Relaxed structures from a DFT study of these cases:
- a Si vacancy with added 3 H near the interface of SiO2 on the polar faces of 4H-SiC
- a Si vacancy near the interface of SiO2 on the polar faces of 4H-SiC

They can include metastable forms and reference structures, such as a clean host or a free molecule. Learned potentials proposed many of the starting structures, and made any amorphous part.

A periodic cell (C91H11O63Si119, charge +5), relaxed in r2SCAN:
284
Lattice="11.0972 0 0 -0.4268 11.089 0 -0.8096 0.6209 25.9901" pbc="T T T"
C 4.06 4.631 0.506
C 4.923 1.631 0.639
C 3.158 7.623 0.601
C 7.951 1.037 0.726
C 0.963 5.296 0.713
C 6.152 6.863 0.693
C 8.273 9.024 0.701
C 2.309 10.559 0.746
C 10.845 0.11 0.753
C 1.88 2.382 0.753
C 10.003 3.046 0.772
C 7.025 3.888 0.775
C 9.177 6.06 0.804
C 0.177 8.287 0.794
C 5.294 9.814 0.776
Si 3.619 2.898 1.223
Si 2.748 5.855 1.15
Si 6.585 2.174 1.336
Si 5.734 5.132 1.287
Si 7.845 7.322 1.344
Si 4.866 8.084 1.313
Si 1.889 8.819 1.323
Si 7.023 10.32 1.256
Si 4.023 11.042 1.348
Si 1.452 0.661 1.364
Si 0.594 3.575 1.368
Si 8.729 4.313 1.38
Si -0.232 6.589 1.425
Si 9.977 9.5 1.366
Si 9.625 1.362 1.482
C 2.744 5.847 3.119
C 6.587 2.153 3.233
C 3.614 2.901 3.161
C 5.724 5.114 3.197
C 7.871 7.319 3.235
C 4.87 8.073 3.21
C 1.899 8.807 3.224
C 7.027 10.312 3.188
C 4.027 11.039 3.238
C 1.461 0.671 3.256
C 9.595 1.39 3.326
C 0.611 3.613 3.257
C 8.73 4.357 3.262
C -0.228 6.574 3.286
C 9.995 9.523 3.257
Si 6.164 0.432 3.842
Si 3.177 1.183 3.837
Si 5.303 3.39 3.827
Si 2.334 4.13 3.801
Si 7.433 5.595 3.841
Si 4.441 6.343 3.805
Si 1.492 7.076 3.832
Si 6.584 8.573 3.816
Si 3.6 9.31 3.844
Si 0.203 1.9 3.903
Si 8.292 2.634 3.873
Si 10.438 4.846 3.876
Si 9.576 7.808 3.873
Si 0.614 10.03 3.862
Si 8.72 10.753 3.88
C 5.308 3.388 5.749
C 2.336 4.135 5.735
C 4.449 6.348 5.731
C 1.489 7.081 5.748
C 6.586 8.57 5.737
C 6.165 0.424 5.755
C 3.176 1.183 5.758
C 0.194 1.907 5.796
C 8.292 2.638 5.772
C 10.437 4.856 5.774
C 7.438 5.6 5.753
C 9.581 7.813 5.775
C 3.603 9.311 5.759
C 0.617 10.037 5.777
C 8.721 10.761 5.779
Si 5.724 5.118 6.343
Si 7.862 7.332 6.34
Si 4.879 8.072 6.342
Si 1.475 0.679 6.38
Si 9.573 1.403 6.366
Si 6.582 2.146 6.357
Si 3.605 2.904 6.364
Si 0.635 3.639 6.364
Si 8.724 4.365 6.355
Si 2.757 5.852 6.362
Si -0.218 6.584 6.351
Si 1.903 8.806 6.366
Si 10.006 9.539 6.377
Si 7.013 10.285 6.367
Si 4.029 11.038 6.359
C 1.47 0.688 8.298
C 9.57 1.402 8.267
C 6.58 2.141 8.273
C 3.607 2.906 8.294
C 0.641 3.646 8.273
C 8.729 4.364 8.266
C 5.724 5.125 8.264
C 2.757 5.858 8.297
C -0.211 6.593 8.257
C 7.865 7.337 8.252
C 4.884 8.075 8.272
C 1.903 8.811 8.288
C 10.006 9.546 8.295
C 7.012 10.29 8.294
C 4.025 11.041 8.284
Si 10.04 3.114 8.838
Si 6.992 3.872 8.829
Si 9.172 6.115 8.805
Si 7.87 0.928 8.895
Si 4.876 1.675 8.905
Si 1.905 2.418 8.908
Si 4.028 4.626 8.906
Si 1.054 5.364 8.905
Si 6.163 6.845 8.858
Si 3.185 7.582 8.894
Si 0.195 8.312 8.881
Si 8.293 9.054 8.873
Si 5.298 9.805 8.869
Si 2.32 10.542 8.886
Si -0.67 11.28 8.889
C 10.055 3.1 10.725
C 6.985 3.87 10.716
C 9.178 6.117 10.686
C 1.903 2.432 10.848
C 6.175 6.856 10.828
C 0.189 8.312 10.806
C 8.284 9.043 10.834
C 5.286 9.821 10.798
C 2.311 10.552 10.806
C -0.68 11.286 10.812
C 7.866 0.924 10.864
C 4.873 1.688 10.873
C 4.038 4.639 10.861
C 1.059 5.372 10.867
C 3.198 7.599 10.85
Si 8.743 4.349 11.096
Si 7.907 7.288 11.286
Si 1.455 0.701 11.396
Si 9.582 1.434 11.441
Si 6.595 2.184 11.425
Si 5.767 5.114 11.38
Si -0.252 6.589 11.405
Si 4.907 8.117 11.394
Si 1.886 8.83 11.391
Si 10.012 9.557 11.371
Si 6.98 10.273 11.388
Si 4 11.046 11.406
Si 3.589 2.928 11.49
Si 0.605 3.642 11.455
Si 2.775 5.88 11.468
C 8.764 4.322 12.836
O 8.072 7.077 13.134
C 1.441 0.701 13.277
C 5.85 5.164 13.316
C 1.858 8.839 13.307
C 9.958 9.555 13.26
C 6.884 10.191 13.345
C 6.611 2.217 13.438
C 0.572 3.66 13.436
C 2.836 5.946 13.442
C -0.305 6.573 13.375
C 3.991 11.059 13.381
C 9.553 1.446 13.485
C 3.574 2.962 13.518
C 5.033 8.242 13.461
Si 7.678 5.385 13.786
Si 6.116 0.494 13.874
Si 8.367 2.888 13.916
Si 10.216 4.808 13.88
Si 4.629 6.419 13.914
Si 1.416 7.126 13.943
Si 9.525 7.834 13.876
Si 3.524 9.334 13.899
Si 0.565 10.083 13.897
Si 8.677 10.767 13.935
Si 3.112 1.184 13.963
Si 0.216 1.906 14.014
Si 5.329 3.465 13.989
C 6.276 8.964 13.952
Si 2.252 4.241 14.083
O 6.746 8.546 15.145
C 8.729 4.488 15.184
H 1.246 7.276 15.388
O 8.597 10.37 15.541
O 2.974 0.829 15.599
O 5.532 3.685 15.623
O 0.562 10.223 15.558
O 5.728 11.3 15.641
O 0.491 1.733 15.671
O 1.978 4.523 15.698
O 5.023 6.286 15.676
Si 8.42 8.759 15.746
O 3.289 9.245 15.739
H 6.052 10.382 15.76
H 3.08 10.2 15.945
H 5.1 7.102 16.239
Si 1.472 0.551 16.257
H 8.69 4.556 16.27
Si 5.269 4.859 16.67
Si 2.377 5.139 17.143
O 2.476 6.785 17.053
Si 6.274 0.762 17.31
O 7.507 1.754 17.302
H -0.565 1.976 17.274
Si 3.028 8.266 17.258
O 8.573 8.393 17.262
O 3.886 4.635 17.417
O 4.605 8.169 17.619
O 4.895 1.468 17.701
O 1.693 0.436 17.835
O 6.317 5.292 17.779
O 10.049 1.478 17.944
O 6.102 10.351 17.869
O 2.114 9.159 18.169
Si 8.657 2.097 18.443
O 1.519 4.613 18.381
O 8.739 3.705 18.574
O 8.954 6.336 18.73
Si 5.587 9.011 18.667
Si 8.371 7.829 18.785
O 6.76 7.982 18.997
Si 1.457 10.418 19.035
Si 4.55 2.187 19.165
O 3.005 2.597 19.24
O 5.512 3.438 19.388
Si 5.928 4.992 19.405
Si 8.747 4.976 19.591
O 0.025 10.132 19.635
Si 1.9 3.69 19.708
O 8.138 1.335 19.758
H 4.864 5.884 19.855
O 9.061 8.684 19.918
O 4.71 9.463 19.9
O 5.024 1.067 20.202
O 0.556 2.946 20.192
O 2.484 10.72 20.243
O 7.276 5.141 20.257
O 9.867 4.8 20.705
Si 4.053 10.721 20.704
Si 10.04 9.666 20.753
O 2.481 4.607 20.915
Si 8.637 1.1 21.301
Si -0.465 3.514 21.349
O 9.161 10.882 21.325
O 9.54 2.39 21.679
O 1.035 6.611 21.74
O -0.3 8.895 21.93
O 7.311 0.938 22.206
Si 1.674 5.2 22.223
O 4.579 10.602 22.202
O 0.475 4.112 22.532
Si 0.178 7.577 22.726
Si 5.619 11.507 23.103
O 9.946 6.755 23.18
O 2.537 5.516 23.538
O 5.159 1.537 23.796
O 1.134 7.946 23.978
O 8.824 4.444 24.082
O 4.124 3.698 24.214
O 3.932 8.179 24.248
O 9.735 2.016 24.295
O 5.09 5.988 24.31
O 6.676 8.246 24.267
O 2.391 10.129 24.315
O 8.706 10.362 24.321
O 6.163 10.655 24.333
O -0.01 11.226 24.312
O 2.59 1.602 24.362
Si 9.568 5.862 24.468
Si 3.699 5.17 24.622
Si 4.05 2.205 24.745
Si 2.434 8.566 24.732
Si 5.318 7.515 24.81
Si 7.322 9.657 24.839
Si 1.488 11.322 24.889
Si 9.626 11.616 24.875
Si 8.779 3.111 25.034
O 7.418 2.139 25.319
O -0.106 5.687 25.277
O 8.531 6.754 25.351
H 0.99 3.015 25.647
H 6.25 4.499 25.669
H -0.656 8.86 25.687
H 4.447 10.447 25.674

A periodic cell (C91H11O63Si119, charge +5), relaxed in r2SCAN:
284
Lattice="11.0972 0 0 -0.4268 11.089 0 -0.8096 0.6209 25.9901" pbc="T T T"
C 4.06 4.635 0.506
C 4.925 1.636 0.645
C 3.166 7.624 0.612
C 7.956 1.037 0.727
C 0.967 5.298 0.714
C 6.158 6.863 0.694
C 8.278 9.023 0.702
C 2.313 10.559 0.748
C 10.848 0.11 0.751
C 1.884 2.382 0.754
C 10.01 3.047 0.772
C 7.029 3.887 0.773
C 9.181 6.06 0.805
C 0.182 8.287 0.796
C 5.299 9.815 0.778
Si 3.621 2.901 1.228
Si 2.751 5.856 1.157
Si 6.589 2.174 1.337
Si 5.737 5.131 1.287
Si 7.85 7.322 1.346
Si 4.873 8.085 1.319
Si 1.893 8.819 1.329
Si 7.028 10.32 1.258
Si 1.456 0.661 1.366
Si 0.599 3.576 1.37
Si 8.733 4.312 1.38
Si -0.228 6.589 1.428
Si 9.982 9.5 1.368
Si 4.027 11.043 1.35
Si 9.629 1.362 1.483
C 2.747 5.844 3.122
C 6.592 2.15 3.233
C 3.617 2.9 3.164
C 5.728 5.111 3.196
C 7.875 7.316 3.236
C 4.875 8.07 3.214
C 1.903 8.805 3.228
C 7.032 10.309 3.189
C 4.031 11.036 3.239
C 1.465 0.668 3.256
C 9.6 1.387 3.326
C 0.616 3.61 3.258
C 8.734 4.354 3.261
C -0.224 6.571 3.287
C 10 9.521 3.257
Si 6.168 0.428 3.844
Si 3.181 1.181 3.84
Si 5.307 3.387 3.829
Si 2.337 4.128 3.806
Si 7.436 5.592 3.842
Si 4.446 6.34 3.808
Si 1.496 7.073 3.836
Si 6.589 8.57 3.82
Si 3.604 9.307 3.848
Si 0.207 1.896 3.905
Si 8.296 2.631 3.875
Si 10.442 4.843 3.878
Si 9.58 7.805 3.875
Si 0.618 10.027 3.865
Si 8.725 10.75 3.882
C 5.312 3.382 5.749
C 2.34 4.129 5.737
C 4.452 6.342 5.731
C 1.493 7.075 5.75
C 6.59 8.564 5.739
C 6.169 0.418 5.756
C 3.18 1.177 5.76
C 0.198 1.901 5.797
C 8.296 2.631 5.773
C 10.441 4.85 5.774
C 7.441 5.594 5.753
C 9.585 7.807 5.775
C 3.606 9.305 5.761
C 0.621 10.031 5.779
C 8.725 10.755 5.78
Si 5.728 5.111 6.345
Si 7.865 7.326 6.341
Si 4.883 8.066 6.346
Si 1.478 0.673 6.383
Si 9.577 1.396 6.368
Si 6.586 2.139 6.359
Si 3.609 2.897 6.367
Si 0.639 3.632 6.366
Si 8.727 4.359 6.356
Si 2.761 5.846 6.366
Si -0.214 6.578 6.353
Si 1.907 8.799 6.369
Si 10.01 9.533 6.379
Si 7.016 10.279 6.369
Si 4.032 11.031 6.362
C 1.474 0.678 8.3
C 9.574 1.392 8.269
C 6.583 2.131 8.272
C 3.611 2.896 8.294
C 0.645 3.635 8.272
C 8.732 4.355 8.265
C 5.728 5.115 8.262
C 2.76 5.849 8.298
C -0.208 6.584 8.257
C 7.868 7.328 8.253
C 4.888 8.066 8.272
C 1.907 8.802 8.29
C 10.01 9.536 8.297
C 7.016 10.281 8.295
C 4.028 11.031 8.286
Si 10.044 3.105 8.838
Si 6.994 3.862 8.829
Si 9.175 6.105 8.805
Si 7.872 0.919 8.896
Si 4.879 1.665 8.908
Si 1.909 2.408 8.911
Si 4.032 4.616 8.909
Si 1.056 5.353 8.905
Si 6.165 6.835 8.861
Si 3.19 7.573 8.9
Si 0.2 8.301 8.883
Si 8.296 9.045 8.873
Si 5.301 9.794 8.873
Si 2.324 10.532 8.89
Si -0.666 11.27 8.891
C 10.058 3.088 10.724
C 6.987 3.857 10.712
C 9.18 6.105 10.687
C 1.906 2.418 10.849
C 6.177 6.844 10.826
C 0.193 8.299 10.81
C 8.287 9.031 10.837
C 5.29 9.807 10.799
C 2.313 10.539 10.809
C -0.677 11.272 10.818
C 7.868 0.912 10.865
C 4.875 1.675 10.874
C 4.041 4.627 10.856
C 1.06 5.357 10.861
C 3.204 7.587 10.852
Si 8.743 4.336 11.095
Si 7.906 7.276 11.279
Si 1.46 0.689 11.399
Si 9.584 1.423 11.437
Si 6.596 2.174 11.428
Si 5.77 5.102 11.386
Si -0.247 6.572 11.399
Si 4.914 8.103 11.412
Si 1.895 8.816 11.396
Si 10.015 9.541 11.37
Si 6.98 10.261 11.388
Si 4.004 11.032 11.408
Si 3.593 2.918 11.494
Si 0.608 3.629 11.455
Si 2.777 5.866 11.472
C 8.765 4.308 12.834
O 8.08 7.069 13.143
C 1.444 0.683 13.283
C 5.852 5.148 13.298
C 1.867 8.82 13.313
C 9.959 9.534 13.273
C 6.612 2.203 13.44
C 0.574 3.642 13.437
C 2.829 5.925 13.411
C -0.296 6.549 13.377
C 6.887 10.175 13.353
C 3.992 11.039 13.382
C 9.556 1.435 13.482
C 3.577 2.948 13.509
C 5.049 8.219 13.458
Si 7.662 5.357 13.787
Si 9.537 7.797 13.84
Si 6.112 0.484 13.871
Si 8.363 2.874 13.912
Si 10.215 4.784 13.88
Si 1.434 7.097 13.939
Si 3.541 9.305 13.907
Si 0.58 10.063 13.905
Si 8.679 10.765 13.916
Si 3.121 1.175 13.959
Si 0.22 1.893 14.014
Si 5.331 3.461 14.006
Si 4.623 6.383 13.986
C 6.268 8.949 13.954
Si 2.259 4.234 14.078
C 8.727 4.466 15.18
O 6.745 8.552 15.186
H 1.267 7.243 15.386
O 8.619 10.364 15.54
O 2.982 0.833 15.599
O 5.517 3.674 15.631
O 4.838 6.24 15.609
O 0.572 10.211 15.57
O 5.692 11.295 15.644
O 0.474 1.705 15.679
O 1.988 4.508 15.693
Si 8.387 8.758 15.678
O 3.327 9.204 15.744
H 5.906 10.347 15.773
H 3.097 10.144 15.964
Si 1.491 0.546 16.254
H 8.677 4.524 16.265
Si 5.204 4.965 16.57
Si 2.39 5.117 17.144
O 2.428 6.763 17.099
H 10.472 1.775 17.199
Si 6.249 0.769 17.3
O 7.476 1.77 17.289
Si 3.04 8.22 17.268
O 3.892 4.62 17.44
O 8.74 8.715 17.376
H 9.081 9.612 17.593
O 4.87 1.439 17.731
O 6.306 5.317 17.684
O 1.679 0.439 17.84
O 4.551 8.204 17.77
O 9.98 1.354 17.918
O 6.121 10.36 17.861
O 2.065 9.145 18.109
Si 8.639 2.093 18.413
O 1.5 4.579 18.362
O 8.808 3.703 18.491
O 8.995 6.389 18.622
Si 5.581 9.044 18.69
Si 8.386 7.833 18.904
O 6.8 8.013 18.923
Si 1.48 10.394 19.011
Si 4.558 2.214 19.174
O 3.01 2.605 19.272
Si 5.931 5.013 19.288
O 5.549 3.448 19.357
Si 8.777 4.988 19.485
O 0.04 10.112 19.636
Si 1.892 3.696 19.703
O 8.124 1.383 19.759
H 4.889 5.898 19.796
O 9.072 8.704 20.006
O 4.866 9.53 20.008
O 7.306 5.194 20.119
O 5.019 1.118 20.245
O 0.55 2.946 20.201
O 2.531 10.675 20.202
O 9.885 4.847 20.615
Si 4.08 10.759 20.733
Si 10.08 9.721 20.809
O 2.456 4.64 20.899
Si 8.629 1.157 21.303
Si -0.478 3.566 21.322
O 9.196 10.96 21.308
O 9.5 2.471 21.67
O 1.037 6.665 21.739
O -0.287 8.95 21.992
O 7.315 0.946 22.209
Si 1.666 5.241 22.208
O 4.537 10.663 22.255
O 0.442 4.177 22.51
Si 0.183 7.601 22.754
Si 5.623 11.537 23.127
O 9.948 6.771 23.184
O 2.531 5.541 23.526
O 5.201 1.584 23.836
O 1.133 7.944 24.011
O 8.833 4.448 24.082
O 4.085 3.707 24.209
O 9.743 2.016 24.285
O 5.088 5.988 24.31
O 3.936 8.18 24.254
O 6.678 8.25 24.265
O 2.392 10.123 24.319
O 8.712 10.361 24.317
O 6.172 10.662 24.338
O -0.004 11.229 24.311
O 2.605 1.59 24.357
Si 9.573 5.867 24.47
Si 3.687 5.183 24.618
Si 2.442 8.567 24.749
Si 4.05 2.218 24.755
Si 5.322 7.514 24.812
Si 7.327 9.658 24.841
Si 1.494 11.319 24.892
Si 9.631 11.618 24.875
Si 8.791 3.111 25.034
O 7.437 2.132 25.321
O -0.102 5.69 25.278
O 8.534 6.756 25.352
H 0.995 3.016 25.647
H 6.253 4.498 25.667
H -0.649 8.86 25.69
H 4.451 10.445 25.676

A periodic cell (C91H11O63Si119, charge +5), relaxed in r2SCAN:
284
Lattice="11.0972 0 0 -0.4268 11.089 0 -0.8096 0.6209 25.9901" pbc="T T T"
C 4.06 4.634 0.502
C 4.924 1.634 0.641
C 3.167 7.625 0.612
C 7.955 1.038 0.724
C 0.965 5.296 0.71
C 6.158 6.863 0.694
C 8.279 9.023 0.704
C 2.312 10.56 0.745
C 10.847 0.11 0.75
C 1.882 2.383 0.751
C 10.007 3.046 0.77
C 7.027 3.888 0.771
C 9.183 6.059 0.801
C 0.182 8.287 0.795
C 5.298 9.815 0.778
Si 3.62 2.901 1.222
Si 2.752 5.857 1.152
Si 6.586 2.174 1.333
Si 5.735 5.132 1.284
Si 7.849 7.323 1.345
Si 4.872 8.086 1.318
Si 1.894 8.821 1.325
Si 7.027 10.32 1.254
Si 4.025 11.044 1.346
Si 1.454 0.662 1.362
Si 0.597 3.575 1.368
Si 8.731 4.312 1.377
Si -0.228 6.592 1.427
Si 9.981 9.5 1.367
Si 9.628 1.362 1.48
C 2.746 5.845 3.119
C 6.59 2.151 3.23
C 3.615 2.901 3.16
C 5.726 5.113 3.195
C 7.874 7.317 3.236
C 4.875 8.072 3.214
C 1.902 8.807 3.225
C 7.031 10.31 3.188
C 4.029 11.038 3.236
C 1.464 0.671 3.254
C 9.598 1.389 3.324
C 0.614 3.611 3.256
C 8.732 4.356 3.261
C -0.225 6.573 3.287
C 9.999 9.521 3.258
Si 6.165 0.431 3.839
Si 3.179 1.183 3.837
Si 5.305 3.387 3.824
Si 2.336 4.129 3.803
Si 7.434 5.594 3.841
Si 4.443 6.341 3.805
Si 1.497 7.076 3.833
Si 6.588 8.571 3.818
Si 3.602 9.31 3.844
Si 0.206 1.898 3.904
Si 8.294 2.631 3.871
Si 10.442 4.844 3.876
Si 9.578 7.806 3.874
Si 0.619 10.03 3.861
Si 8.723 10.753 3.879
C 6.164 0.423 5.75
C 5.309 3.382 5.744
C 2.338 4.132 5.736
C 4.449 6.345 5.729
C 1.493 7.079 5.747
C 6.589 8.566 5.744
C 3.178 1.181 5.757
C 0.196 1.904 5.796
C 8.293 2.632 5.769
C 10.44 4.853 5.772
C 7.44 5.598 5.758
C 9.582 7.809 5.781
C 3.603 9.31 5.756
C 0.622 10.035 5.774
C 8.723 10.759 5.777
Si 8.727 4.357 6.349
Si 5.722 5.109 6.337
Si -0.211 6.58 6.348
Si 7.863 7.328 6.34
Si 4.875 8.071 6.338
Si 1.478 0.677 6.384
Si 9.577 1.4 6.368
Si 6.583 2.142 6.357
Si 3.607 2.9 6.367
Si 0.639 3.635 6.368
Si 2.759 5.848 6.368
Si 1.905 8.803 6.369
Si 10.014 9.54 6.371
Si 7.011 10.288 6.36
Si 4.029 11.036 6.362
C 1.474 0.683 8.299
C 9.573 1.395 8.268
C 6.579 2.137 8.269
C 3.608 2.899 8.293
C 0.644 3.64 8.275
C 8.731 4.35 8.255
C 5.72 5.11 8.251
C 2.759 5.853 8.302
C -0.2 6.588 8.252
C 7.866 7.333 8.299
C 4.875 8.078 8.261
C 1.903 8.806 8.291
C 10.019 9.545 8.285
C 7.005 10.297 8.279
C 4.025 11.036 8.283
Si 10.045 3.105 8.844
Si 6.992 3.863 8.83
Si 9.202 6.079 8.781
Si 6.118 6.828 8.829
Si 8.304 9.099 8.837
Si 7.869 0.93 8.901
Si 4.876 1.669 8.915
Si 1.908 2.411 8.916
Si 4.026 4.615 8.916
Si 1.058 5.355 8.916
Si 3.182 7.578 8.907
Si 0.2 8.306 8.889
Si 5.296 9.803 8.876
Si 2.322 10.536 8.896
Si -0.662 11.278 8.895
C 10.054 3.094 10.727
C 6.987 3.862 10.709
C 9.195 6.093 10.679
C 1.905 2.423 10.85
C 6.146 6.846 10.799
C 0.19 8.3 10.818
C 8.289 9.077 10.802
C 5.288 9.814 10.798
C 2.312 10.54 10.808
C -0.676 11.271 10.817
C 7.866 0.919 10.859
C 4.873 1.677 10.87
C 4.044 4.631 10.861
C 1.053 5.365 10.875
Si 7.89 7.314 10.853
C 3.204 7.592 10.858
Si 8.734 4.332 11.113
Si 1.462 0.69 11.404
Si 9.584 1.422 11.438
Si 6.592 2.174 11.443
Si 5.778 5.1 11.397
Si -0.253 6.583 11.43
Si 4.91 8.12 11.429
Si 1.896 8.821 11.41
Si 10.017 9.542 11.383
Si 6.966 10.281 11.411
Si 4.001 11.037 11.428
Si 3.594 2.918 11.502
Si 0.607 3.63 11.466
Si 2.779 5.87 11.483
C 8.772 4.298 12.851
C 1.446 0.681 13.282
C 5.855 5.141 13.309
C 1.871 8.817 13.322
C 9.953 9.531 13.285
C 6.612 2.199 13.406
C 0.578 3.635 13.442
C 2.832 5.923 13.416
C -0.312 6.544 13.415
O 8.081 6.979 13.413
C 6.895 10.191 13.364
C 3.99 11.036 13.37
C 9.567 1.424 13.458
C 3.577 2.943 13.507
H 7.269 7.519 13.508
C 5.062 8.225 13.473
Si 8.366 2.824 13.904
Si 10.215 4.754 13.908
Si 7.653 5.233 13.876
Si 3.546 9.318 13.939
Si 0.589 10.067 13.913
Si 8.672 10.777 13.925
Si 6.088 0.499 13.985
Si 3.127 1.168 13.967
Si 0.222 1.883 14.021
Si 5.331 3.441 14.009
Si 4.622 6.382 14.001
Si 1.442 7.096 13.953
Si 9.603 7.836 13.981
C 6.282 8.991 13.991
Si 2.264 4.227 14.086
C 8.731 4.347 15.21
O 6.779 8.57 15.211
H 1.278 7.246 15.398
O 5.993 0.4 15.591
O 2.971 0.863 15.602
O 5.517 3.677 15.627
O 4.846 6.242 15.616
O 0.577 10.207 15.571
O 8.639 10.439 15.556
O 0.457 1.688 15.682
O 1.986 4.508 15.694
Si 8.382 8.855 15.761
O 3.334 9.202 15.752
H 3.255 10.15 16.021
Si 1.495 0.543 16.262
H 8.681 4.359 16.294
Si 5.207 4.961 16.577
O 2.428 6.761 17.096
Si 6.237 0.709 17.162
H 10.432 1.704 17.225
Si 2.392 5.117 17.15
O 7.449 1.753 17.285
Si 3.048 8.213 17.285
O 3.893 4.621 17.438
O 8.756 8.783 17.438
O 6.316 5.319 17.68
H 9.049 9.688 17.696
O 1.671 0.43 17.847
O 4.886 1.32 17.804
O 4.552 8.188 17.791
O 6.189 10.322 17.775
O 9.942 1.297 17.952
O 2.062 9.135 18.114
Si 8.59 2.06 18.407
O 1.503 4.574 18.365
O 8.807 3.675 18.476
O 8.997 6.386 18.607
Si 5.615 9.072 18.642
Si 8.39 7.825 18.928
O 6.808 8.009 18.932
Si 1.487 10.386 19.019
Si 4.587 2.177 19.177
O 3.039 2.609 19.245
O 5.579 3.421 19.312
Si 5.947 4.987 19.282
Si 8.788 4.969 19.457
O 0.046 10.098 19.647
Si 1.915 3.678 19.693
O 8.092 1.382 19.777
H 4.9 5.858 19.805
O 4.91 9.601 19.953
O 7.324 5.177 20.11
O 9.089 8.661 20.052
O 0.577 2.921 20.199
O 2.544 10.661 20.206
O 4.979 1.176 20.363
O 9.906 4.827 20.582
Si 4.097 10.768 20.735
Si 10.088 9.711 20.821
O 2.465 4.63 20.895
Si 8.628 1.149 21.301
Si -0.466 3.547 21.299
O 9.193 10.948 21.306
O 9.514 2.457 21.666
O 1.046 6.662 21.74
O -0.268 8.96 22.014
O 7.331 0.936 22.236
Si 1.667 5.23 22.196
O 4.566 10.605 22.255
O 0.439 4.172 22.497
Si 0.193 7.599 22.753
Si 5.624 11.512 23.121
O 9.954 6.771 23.182
O 2.53 5.52 23.522
O 5.186 1.553 23.827
O 1.139 7.93 24.019
O 8.825 4.452 24.084
O 4.112 3.702 24.213
O 9.738 2.016 24.288
O 5.088 5.989 24.308
O 3.938 8.184 24.256
O 6.683 8.245 24.268
O 2.39 10.124 24.318
O 8.715 10.356 24.321
O -0.007 11.231 24.311
O 2.598 1.598 24.36
O 6.171 10.661 24.355
Si 9.573 5.867 24.463
Si 3.69 5.177 24.608
Si 4.053 2.21 24.746
Si 2.444 8.568 24.746
Si 5.323 7.515 24.808
Si 7.329 9.656 24.841
Si 1.492 11.322 24.887
Si 9.629 11.617 24.871
Si 8.785 3.112 25.029
O 7.428 2.137 25.321
O -0.104 5.687 25.279
O 8.542 6.762 25.353
H 0.992 3.017 25.644
H 6.251 4.499 25.666
H -0.65 8.861 25.689
H 4.451 10.445 25.675
